Calculated properties

Ca2Au3Zn6(10-10) surface (space group P-62m, no. 189), 19.8 Å slab | vdW-DF3-opt1 (remark: doubtful) | density of states within about 0.2 eV of the Fermi energy 0.394 states/eV per atom
YPd2Si2, (100) film, about 8 Å thick, with Pt for the outermost Pd | v2-sregTM | density of states within about 0.2 eV of the Fermi energy 0.487 states/eV per atom
CrCo2Ge (space group Fm-3m) | HSE06 | density of states within about 0.2 eV of the Fermi energy 0.291 states/eV per atom | electron spin polarization in an energy window around EF 66.53 % | largest local spin magnetic moment μ_spin 2.337 Bohr magnetons
PdCu4(010) surface (space group C2/m, no. 12), 7.3 Å slab | r2SCAN+rVV10 | density of states within about 0.2 eV of the Fermi energy 0.313 states/eV per atom
Sc2NO(001) surface (space group C2/c, no. 15), 8.9 Å slab | HISS | density of states within about 0.2 eV of the Fermi energy 0.286 states/eV per atom
α-Po(111) surface, 11.4 Å slab | r2SCAN+SOC (remark: doubtful) | density of states within about 0.2 eV of the Fermi energy 0.773 states/eV per atom
NbV2Ga2 (space group C2/m), (001) surface, 9.7 Å film | vdW-DF-C09 | density of states within about 0.2 eV of the Fermi energy 0.899 states/eV per atom | electron spin polarization in an energy window around EF 25.51 % | largest local spin magnetic moment μ_spin 2.341 Bohr magnetons
La6In2Sb(10-10) surface (space group P-62m, no. 189), 22.6 Å slab | v2-sregTM | density of states within about 0.2 eV of the Fermi energy 1.499 states/eV per atom
ZrRuIn (space group Cmcm, no. 63) | MS-PBEl | density of states within about 0.2 eV of the Fermi energy 0.669 states/eV per atom
PtAuSn4(101) surface (space group P4/mmm, no. 123), 15.2 Å slab | N12 (remark: doubtful) | density of states within about 0.2 eV of the Fermi energy 0.465 states/eV per atom
Pb8Te (space group I4/mmm), (001) surface, 7.5 Å film | HSE06 (remark: doubtful) | density of states within about 0.2 eV of the Fermi energy 0.622 states/eV per atom
BaAgGaGe2 (space group I-4m2, no. 119) | TM | density of states within about 0.2 eV of the Fermi energy 0.288 states/eV per atom
SrCa3Zn(010) surface (space group Cm, no. 8), 8.2 Å slab | r²SCAN | density of states within about 0.2 eV of the Fermi energy 1.256 states/eV per atom
CaGa3Al (space group I4mm, no. 107) | PBEsol | density of states within about 0.2 eV of the Fermi energy 0.207 states/eV per atom
Sc4CP2 (space group Pbam), (010) surface, 15.5 Å film | vdW-DF3-opt2 | density of states within about 0.2 eV of the Fermi energy 0.880 states/eV per atom
Li2IrSi3(10-10) surface (space group P6_3/mmc, no. 194), 8.6 Å slab | vdW-DF2 | density of states within about 0.2 eV of the Fermi energy 0.309 states/eV per atom
Sb3Se4 (space group C2/m, no. 12) | r2SCAN+D3(BJ) (remark: doubtful: the cells may differ in a second way, such as a distortion that only some of them made, so their differences needn't come from the stated change) | density of states within about 0.2 eV of the Fermi energy 0.277 states/eV per atom
NbPtGe (space group P-6m2), (11-20) surface, 6.5 Å film | MS-PBEl | density of states within about 0.2 eV of the Fermi energy 0.785 states/eV per atom
HfMoSi4 (space group P4/mmm, no. 123) | WC | density of states within about 0.2 eV of the Fermi energy 0.275 states/eV per atom
Ag6Al(11-20) surface (space group R-3, no. 148), 7.6 Å slab | HSE06 | density of states within about 0.2 eV of the Fermi energy 0.295 states/eV per atom
Sr5Mg(10-10) surface (space group R32, no. 155), 4.0 Å slab | PBEsol | density of states within about 0.2 eV of the Fermi energy 1.378 states/eV per atom
Sc2AuGa3 (space group P3m1, no. 156) | PBEsol | density of states within about 0.2 eV of the Fermi energy 0.281 states/eV per atom | G_VRH 57.11 GPa | Young's modulus E in the Hill approximation 143.4 GPa | C11 189.2 GPa | C12 92.14 GPa | C13 51.54 GPa
Ir2Cu3Al3(11-20) surface (space group P3m1, no. 156), 8.3 Å slab | r²SCAN | density of states within about 0.2 eV of the Fermi energy 0.387 states/eV per atom
ScAuGa (space group P63/mmc), (11-20) surface, 8.8 Å film | r2SCAN+SOC | density of states within about 0.2 eV of the Fermi energy 0.555 states/eV per atom
YFe2BSi(100) surface (space group I4mm, no. 107), 7.4 Å slab | LDA | density of states within about 0.2 eV of the Fermi energy 0.858 states/eV per atom | electron spin polarization in an energy window around EF -30.01 % | largest local spin magnetic moment μ_spin 2.158 Bohr magnetons
Co2PdNi3(010) surface (space group C2/m, no. 12), 11.4 Å slab | PBEsol | density of states within about 0.2 eV of the Fermi energy 1.314 states/eV per atom | electron spin polarization in an energy window around EF -74.27 % | largest local spin magnetic moment μ_spin 2.000 Bohr magnetons
Ti3Pd4In2(10-10) surface (space group P-3m1, no. 164), 7.7 Å slab | r²SCAN | density of states within about 0.2 eV of the Fermi energy 0.782 states/eV per atom | electron spin polarization in an energy window around EF 2.08 % | largest local spin magnetic moment μ_spin 0.909 Bohr magnetons
Ta2Nb5(110) surface (space group I4/mmm, no. 139), 9.3 Å slab | PBEsol | density of states within about 0.2 eV of the Fermi energy 1.300 states/eV per atom
Ti2Ta2Zn(001) surface (space group Fmmm, no. 69), 11.0 Å slab | PBEsol | density of states within about 0.2 eV of the Fermi energy 1.165 states/eV per atom
InNiBi(110) surface (space group F-43m, no. 216), 11.2 Å slab | HSE06 | density of states within about 0.2 eV of the Fermi energy 0.279 states/eV per atom
BaWFeP2(100) surface (space group I-4m2, no. 119), 3.8 Å slab | PBEsol | density of states within about 0.2 eV of the Fermi energy 0.622 states/eV per atom | electron spin polarization in an energy window around EF -1.42 % | largest local spin magnetic moment μ_spin 1.953 Bohr magnetons
TaW6(101) surface (space group I4/mmm, no. 139), 9.4 Å slab | PBEsol | density of states within about 0.2 eV of the Fermi energy 0.892 states/eV per atom